[r2SCAN+rVV10] α-cristobalite SiO2(101) with 4.9 single silanols per nm², band of the antisymmetric Ga-C stretch of CH3 bonded to Ga (2 modes per cell) at the reacting site after the step Hf-O-H* + GaMe3 → Hf-O-GaMe2* + CH4 (earlier: HfCl4 binds at O-H and loses Cl as HCl, then H2O replaces the grafted group's Cl with OH, releasing HCl (three times)), 1.6 nm² cell (remark: the product may have lower forms): bond length averaged over the stretching bonds = 1.949 angstrom, Cartesian interatomic force constant along the bond = 12.6 eV/Å²